Q: What does ωB97M-V/SMD//B3LYP-D4 with no outer waters give for [WO2(C4H3O5)(OH)]²⁻ in aqueous solution (distorted octahedral, singlet, ligand bound by 1 alcohol O and 2 carboxyl O; ligand, in any protonation state: L-malate)?
A: The intrinsic atomic orbital charge on W is 2.04 e, the intrinsic atomic orbital charge on the L-malate ligand is -2.02 e, the mean intrinsic atomic orbital charge per oxo ligand is -0.78 e, the intrinsic atomic orbital charge on the hydroxide ligand is -0.45 e and the intrinsic atomic orbital charge on the most positive H is 0.402 e.

Q: What does HSE06 give for Sr on Hf's site next to a vacancy of O in monoclinic HfO2 in P21/c (charge -1, spin 1/2, on the O site with 3 Hf at a mean 2.08 Å, about C1 symmetry, nucleus: O with 3 Hf at 2.06 to 2.13 Å, 2.13 Å from the atom with the most spin)?
A: The net p spin on the atom (in its PAW sphere) is 0.010 electrons.

Task: estimate the HSE06 ΔSCF result for a Si atom (bonded to 3 O at 1.62 to 1.64 Å and 1 Si at 2.42 Å; 1.4 Å from the defect's centre; 6.1 Å into the amorphous SiO2 from the interface) at an O vacancy (charge 0; 6.2 Å into the amorphous SiO2 from the interface) in a stack of (001)-oriented monoclinic HfO2 on amorphous SiO2 (remark: atoms' shifts narrowly missed their lab check; one small model of the interface; the frozen core made Si's shifts 12% too large in test molecules).
Answer: core-level Si 2p binding-energy shift (relative to the mean line inside the amorphous SiO2 without the defect) -0.80 eV

Q: What does HSE06 on r2SCAN geometries give for an O atom (bonded to 3 Zn; 3.07 Å from the defect) at interstitial H (charge +1; as a hydroxyl; nearest metals Zn at 2.4 Å, Zn at 2.4 Å, Zn at 2.5 Å, In at 2.7 Å and Zn at 2.7 Å) in amorphous indium zinc oxide with an atomic In:Zn ratio of 1:5 (remark: such values missed their lab check; a learned potential made the glass)?
A: The quadrupole coupling C_Q of ¹⁷O is 2.87 MHz.

Q: What does HISS give for interstitial Si near the interface of Si4O5N2 on Si(001) (1.6 Å into the Si from interface 1, bonded to 1 N + 1 O + 1 Si at charge +2, bonded to 2 Si at charge -1) (remark: one site in one model; shallow levels aren't counted; the defect moves or rebonds away from this site)?
A: The stable charge across the gap of Si is 0.00 e.

Q: What does HSE06 on r2SCAN geometries give for an O atom (bonded to 3 Ga; 2.67 Å from the defect) at an O vacancy with one H 2.8 Å away (charge -1; as H on metal; the missing O was bonded to 3 Ga; the metals nearest to the vacant site are Ga at 1.5 Å, Ga at 1.6 Å, Ga at 2.3 Å, Ga at 2.9 Å and Ga at 3.1 Å) in amorphous gallium zinc oxide with an atomic Ga:Zn ratio of 5:1 (remark: such values missed their lab check; a learned potential made the glass; metals trap two of the electrons)?
A: The quadrupole coupling C_Q of ¹⁷O is 6.14 MHz.

Task: estimate the ωB97M-V//r2SCAN+rVV10 result for the reaction CoCp(CO)2 → Co(C5H5)(CO)* + CO (neutral ligand's displacement) on silanol-terminated SiO2(101) in the α-cristobalite structure, αOH = 4.9 OH/nm² (single silanols only) (1.63 nm² surface cell) (remark: not checked against measurements).
Answer: adsorption energy before reaction (negative if bound) -0.74 eV, reaction energy (from the separated reactants to the separated products) 0.87 eV, reaction energy (from the separated reactants to the separated products, at the best site found) 0.83 eV, reaction energy (from the separated reactants to the adsorbed products, before desorption) 0.83 eV and desorption energy of the gaseous product 0.03 eV

Task: estimate the rev-vdW-DF2 result for HI adsorbed on Rh(111) with a precoverage of 3.0 CH2CHCH2 nm⁻² (surface cell area 1.01 nm²) (remark: an adsorbed state may be short-lived).
Answer: net Bader charge on the adsorbate 0.05 e, work function change on adsorption -0.07 eV and highest harmonic wavenumber of the adsorbate 1627 cm-1

Q: What does PBEsol on r2SCAN+rVV10 geometries give for a shorted capacitor of wurtzite Al0.86Sc0.14N (0001) between Nb-ended NbN(111) electrodes (8 cation planes thick, ordered alloy with zigzag chains of the rarer cation, rock-salt NbN strained to fit the film, abrupt single-domain model) (remark: not checked against measurements)?
A: The out-of-plane electric field in the film (negative if it opposes the polarization) is 5.1 MV/cm.

Q: What does PBE0-D3(BJ)//ωB97X-D3(BJ) give for the protolytic elimination of CH4 from Pt(CH3)2(CO)2 + HBr to form Pt(CH3)Br(CO)2 in the gas phase (remark: the same calculation in ωB97M-V missed its lab check on transition metals' reaction enthalpies)?
A: The reaction enthalpy at 298 K is -121.1 kJ/mol.

Q: What does ωB97M-V/SMD//B3LYP-D4 give for the third transition state in the aqueous cleavage of the Si-O bond of SiF2-O in the ring SiF2O(SiH2O) (a cluster model of strained SiO2) by H3PO4 (3 further explicit waters, etchant at 1 mol/L, associative path; at this point: Si-O forms and H transfer)?
A: The Si-O Wiberg bond order (bond to the leaving group) is 0.51, the intrinsic atomic orbital charge on the central Si is 1.96 e, the intrinsic atomic orbital charge on the leaving O is -1.01 e and the Si-O Wiberg bond order (forming bond) is 0.10.

Q: What does HSE06 on r2SCAN geometries give for diamond (Fd-3m) with Ga on 1.56% of the C sites (2.8×10²¹ cm⁻³) (periodic array of neutral dopants, at the undoped r2SCAN lattice, no spin-orbit coupling) (remark: not checked against measurements; its carriers are neither clearly free nor bound)?
A: The shift on doping of the lowest level into which the conduction band edge splits (minority spin) is 0.055 eV, the spectral weight of the lowest level into which the conduction band edge splits (minority spin) is 46 %, the shift on doping of the second-lowest level into which the conduction band edge splits (minority spin) is 0.116 eV and the spectral weight of the second-lowest level into which the conduction band edge splits (minority spin) is 47 %.